r²SCAN run on monoclinic CoCu2F7Li (#15) finished: maximum local spin moment = 2.850 Bohr magnetons
r²SCAN run on Ni2GeSi (Pmc21), -1.5% uniaxial strain along [010] finished: mean density of states in a window of roughly ±0.2 eV centred on E_F = 0.259 states/eV per atom, strain energy E_s = 1.226 meV per atom, tension-positive uniaxial stress = -1.916 GPa
PBE run on monoclinic EuO2Sr (#10), uniaxially strained by +3.6% along [001] finished: unit cell dimension a = 6.253 Å, b-axis lattice constant = 3.594 Å, c-axis length = 9.201 Å, crystallographic density D_x = 6.543 g/cm^3, average nearest-neighbor distance = 2.562 Å, shortest O–neighbor distance in the first coordination shell = 2.546 Å
rVV10 run on rhombohedral BrLuPSn (#160), uniaxially strained by +0.75% along [0001] finished: unit cell dimension a = 3.871 Å, c-axis length = 26.08 Å, crystallographic density D_x = 5.955 g/cm^3, average nearest-neighbor distance = 2.810 Å, shortest Br–neighbor distance in the first coordination shell = 2.923 Å, maximum distance from Br to its first-shell neighbors = 2.923 Å
LDA run on MoTe2, sheet, +6% uniaxial strain along a shortest lattice vector (remark: doubtful) finished: mean density of states in a window of roughly ±0.2 eV centred on E_F = 0.144 states/eV per atom
PBEsol run on orthorhombic Ge3Si7Sn4 (#44), uniaxially strained by +1.5% along [010] finished: V/N = 24.5 Å³ per atom
PBE run on trigonal ordered Ge0.875Sn0.125 (#156), +1.5% (0001) biaxial strain finished: strain energy E_s = 4.305 meV per atom, mean biaxial stress (tension positive) = 1.849 GPa
PW91 run on Ba3SnO4, sheet, -1% uniaxial strain along a shortest lattice vector (remark: doubtful) finished: ionization potential (IP) = 3.34 eV
PET-OMat-S (machine-learned potential) run on VTaO4 (I41md), -2% biaxial strain in the (001) plane finished: strain energy E_s = 10.68 meV per atom, mean biaxial stress (tension positive) = -7.512 GPa
WC+U run on monoclinic CaMn2O4 (#15) finished: magnetic moment = 0.00 Bohr magnetons per atom
LDA run on cubic InMg (#221) finished: mean density of states in a window of roughly ±0.4 eV centred on E_F = 0.363 states/eV per atom
PBE run on monoclinic PdS6Ta2 (#12), uniaxially strained by +1.5% along [010] finished: mean density of states in a window of roughly ±0.2 eV centred on E_F = 0.108 states/eV per atom